DFT results

crystal & functional & remark & result \\
\hline
non-crystalline Ge–Te–Se (24 at.% Ge, 26 at.% Te and 50 at.% Se) & r²SCAN+rVV10 & a learned potential made the glass & density 4.56 g/cm³ \\
a-Co–Fe–B (50 at.% Co, 26 at.% Fe and 24 at.% B) & DFT-r2SCAN & a learned potential made the glass & density 7.893 g/cm³; mean coordination 12.08; mean bond length 2.405 Å; formation energy -0.001 eV/atom \\
a-Fe–Zr–B (72 at.% Fe, 11 at.% Zr and 17 at.% B) & DFT-r2SCAN & a learned potential made the glass & density 7.25 g/cm³ \\
non-crystalline In-Zn-O (cation ratio In:Zn = 51:49) & r²SCAN+rVV10 & a learned potential made the glass; this method failed its lab check; its conductivities tend to be low & Allen-Feldman thermal conductivity (100 K) 0.451 W/(m K); Allen-Feldman thermal conductivity (150 K) 0.578 W/(m K); Allen-Feldman thermal conductivity (200 K) 0.664 W/(m K); Allen-Feldman thermal conductivity (250 K) 0.722 W/(m K); Allen-Feldman thermal conductivity (400 K) 0.808 W/(m K); Allen-Feldman thermal conductivity (500 K) 0.832 W/(m K) \\
non-crystalline Sn–Se (7 at.% Sn and 93 at.% Se) & r²SCAN with HSE06's shift & a learned potential made the glass; this method failed a lab check: Tauc gap, between like materials & calculated Tauc gap 1.365 eV \\
amorphous C45N26Si21H8 at 2.887 g/cm³ & r²SCAN+rVV10 & a learned potential made the glass; the alloy has partly unmixed; this method failed its lab check; its conductivities tend to be low & Allen-Feldman thermal conductivity (600 K) 1.95 W/(m K) \\
non-crystalline ZnGaZrO$_{x}$ (Zn:Ga:Zr = 56:29:15) & r²SCAN+rVV10 & a learned potential made the glass & mean Born charge (Ga) 2.96 e; mean Born charge (O) -2.16 e; mean Born charge (Zn) 2.14 e; mean Born charge (Zr) 4.87 e \\
a-Zr–Ta–Ni (59 at.% Zr, 34 at.% Ta and 7 at.% Ni) & DFT-r2SCAN & a learned potential made the glass & density 9.58 g/cm³ \\